formula  symmetry  system  lab value  method  remark  result
NiCoSi2(110) surface  Pmm2  film thickness 4.4 Å  -  DFT-PBE  -  net magnetic moment 0.00 μB/atom
B2 AlPt(110) surface  -  film thickness 8.7 Å  -  DFT (LDA)  -  work function 4.78 eV
Pb5S4Se  Immm  -  -  DFT-PBE  -  lowest optical phonon at the zone centre (negative if imaginary) 12.48 cm⁻¹
WZrHf2C4(010) surface  C2/m  film thickness 6.4 Å  -  DFT-PBEsol  -  density of states within about 0.2 eV of the Fermi level 0.429 states/eV per atom
SiGe(100) surface  C2/c  slab thickness 9.6 Å, H-passivated  -  DFT-PBEsol  -  distance between the film's outermost nuclei other than H 7.157 Å; shortest distance between two atoms other than H 2.347 Å
CuPt-ordered In2AsSb  -  -  -  DFT-PBEsol  -  density of states within about 0.4 eV of the Fermi level 0.054 states/eV per atom
BiPt4La4Sb3  P-43m  -  -  DFT-PBEsol  -  bulk modulus 94 GPa
CdSiAs2  R3m  -  CdSiAs2 (I-42d): formation enthalpy = -74.5 kJ/mol  DFT-PBE  -  formation energy 0.04 eV/atom
cubic FeVSb(110) surface  -  film thickness 6.1 Å  -  DFT (LDA)  -  largest spin moment on one atom 0.000 μB
ZnMgTe2  R3m  -  -  PW91  -  calculated band gap 1.38 eV
TiHfO4(100) surface  C2  film thickness 7.3 Å  -  DFT-PBE  -  electron affinity 4.45 eV
NbTa5N6  Pm  -  -  DFT-PBEsol  -  density of states within about 0.4 eV of the Fermi level 0.113 states/eV per atom
C14 Laves phase TiFe2  P63/mmc  Mn substituting for Ti, 25% Mn  -  DFT-PBE  doubtful  lattice constant a 4.742 Å; lattice constant c 7.734 Å; mean distance from the doped site to its 16 nearest neighbours 2.802 Å; change in volume per atom -1.301 %
antifluorite Na2S  Fm-3m  -  -  HSE03  -  calculated band gap 3.31 eV
Ta2W2O11  R-3m  -  -  PBE+D3(BJ)  doubtful  lattice constant c 25.48 Å
Al2InScN4  Pm  -  -  DFT-PBE  -  bulk modulus 155 GPa